Simulation summary

When the (100) surface of ScPt2Si2 (P4/nmm) (7.7 Å film) is calculated with r2SCAN, the mean distance to the nearest neighbour is 2.472 Å, the distance between the film's outermost nuclei is 6.613 Å and the shortest distance between two atoms is 2.320 Å. When a (010)-oriented surface of Sc5SeS5 (P-1, #2) (slab thickness = 16.4 Å) is calculated with r2SCAN, the mean distance to the nearest neighbour is 2.530 Å, the distance between the film's outermost nuclei is 15.10 Å and the shortest distance between two atoms is 2.418 Å.